We ran GGA-PBEsol on the (111) surface of Ga1 Rh2 Ta1 (No. 225) and found that its surface energy σ is 1.75 J m⁻².
When CuInTe2 (I-42d) (temperature: 300) is calculated with Boltzmann equation in the hybrid HSE06, the average κ_L at room temperature (HSE06, BTE) is 6.87 W/m·K, the phonon thermal conductivity κ_ph at room temperature in the direction of poorest heat conduction, calculated with HSE06 is 6.80 W/m·K, the ratio of maximum to minimum directional lattice thermal conductivity at room temperature from the Boltzmann transport equation with HSE06 is 1.03, the mean frequency-normalised phonon linewidth at room temperature from HSE06 Boltzmann transport is 1.41 % and the wave-like tunneling fraction of κ_L at room temperature from the Boltzmann transport equation with HSE06 is 1.66 %. As measured, it has a thermal conductivity of 4.9 W/(m K) (chalcopyrite, 300 K).